Calculated properties

TiIr4Al5 in P4/mmm, (110) surface, 6.2 Å film by HSE06 hybrid DFT (remark: doubtful: it includes the strain energy of another functional's geometry) -> surface formation energy 2.28 J/m2
RbSb2Se4 (001) in P-1, d_slab = 9.3 Å by HSE06 hybrid DFT -> surface formation energy 0.16 J/m2
Cu2InSn (100) in Pmmn, d_slab = 4.1 Å by r2SCAN meta-GGA -> surface formation energy 0.92 J/m2
Y3Ag2Al (110) in P4/mmm, d_slab = 10.1 Å by DFT (PBEsol) -> surface formation energy 1.19 J/m2
Rb2MgCl2Br2 in I4/mmm, (100) surface, 10.0 Å film by PET-MAD-S 1.6 (machine-learned potential) -> surface formation energy 0.25 J/m2
In4AlN3P2 (11-20) in R3m, d_slab = 3.7 Å by DFT (PBEsol) -> surface formation energy 0.44 J/m2
VCo3Ni3 (0001) in P6_3/m, d_slab = 10.0 Å by r2SCAN+rVV10 (remark: doubtful: it includes the strain energy of another functional's geometry) -> surface formation energy 2.72 J/m2
strontium peroxide (010) in C2/c, d_slab = 7.6 Å by SevenNet-0 (machine-learned potential) -> surface formation energy 0.87 J/m2
Ca3WN3 in P63/m, (0001) surface, 5.0 Å film by HSE06 hybrid DFT (remark: doubtful: it includes the strain energy of another functional's geometry) -> surface formation energy 0.62 J/m2
Mg2SSe (110) in I-42d, d_slab = 12.3 Å by PBEsol+D3 (remark: doubtful: it includes the strain energy of another functional's geometry) -> surface formation energy 0.77 J/m2
LaCrAs2 (11-20) in R-3m, d_slab = 8.0 Å by DFT (PBEsol) -> surface formation energy 1.19 J/m2
D024 TiPt3 (0001) in P6_3/mmc, d_slab = 11.2 Å by MEAM (force field) -> surface formation energy 2.21 J/m2